Calculated properties

crystal & space group & case & functional & remark & axial component of the ⁴⁷Ti hyperfine tensor, (A∥ − a$_{iso}$)/2 [MHz] \\
\hline
AlN & - & Ti$_\text{Al}$-S$_\text{N}$ pair, charge 0, spin 1, about C3v symmetry, nucleus: Ti with 4 N at 2.04 to 2.42 Å and 1 S at 2.35 Å, part of the defect and with the most spin & r2SCAN on HSE06 geometries & transition-metal guests' couplings missed their lab check; the orbital term is left out, and may be large; in a test radical the isotropic part was over 25% off the all-electron value & -5.76 \\
4H-SiC & P63mc & Mg on Si's site next to Ti on Si's site, 4H polytype, charge 0, spin 1, on the quasi-cubic site of Si and the quasi-cubic site of Si, about C1 symmetry, nucleus: Ti with 4 C at 1.91 to 2.03 Å, part of the defect, 4.98 Å from the atom with the most spin & PBEsol on HSE06 geometries & transition-metal guests' couplings missed their lab check; the ground state is unsure; the orbital term is left out, and may be large & 0.30 \\
β-Si$_3$N$_4$ & - & Ti$_\text{Si}$-P$_\text{Si}$ pair, charge 0, spin 1/2, about C1 symmetry, nucleus: Ti with 4 N at 1.91 to 1.98 Å, part of the defect and with the most spin & r2SCAN on HSE06 geometries & transition-metal guests' couplings missed their lab check; the orbital term is left out, and may be large; in a test radical the isotropic part was over 25% off the all-electron value & -12.6 \\
monoclinic ZrO$_2$ & - & Ti$_\text{Zr}$-F$_\text{O}$ pair, charge 0, spin 1/2, on the O site with 3 Zr at a mean 2.09 Å, about C1 symmetry, nucleus: Ti with 6 O at 2.03 to 2.27 Å and 1 F at 2.14 Å, part of the defect and with the most spin & r2SCAN on HSE06 geometries & transition-metal guests' couplings missed their lab check; the orbital term is left out, and may be large; in a test radical the isotropic part was over 25% off the all-electron value & 16.1 \\
GaAs & - & Ti$_\text{i}$ defect, charge +2, spin 1, about C3v symmetry, nucleus: Ti with 4 Ga at 2.66 to 2.71 Å and 6 As at 2.79 to 2.87 Å, part of the defect and with the most spin & DD-PBE0 on HSE06 geometries & transition-metal guests' couplings missed their lab check; the orbital term is left out, and may be large & 3.71 \\
MgO & - & Ti$_\text{Mg}$-Ga$_\text{Mg}$ pair, charge 0, spin 1/2, about C2v symmetry, nucleus: Ti with 6 O at 2.05 to 2.34 Å, part of the defect and with the most spin & PBEsol on HSE06 geometries & transition-metal guests' couplings missed their lab check; this charge is never the stable one; the orbital term is left out, and may be large & 14.2 \\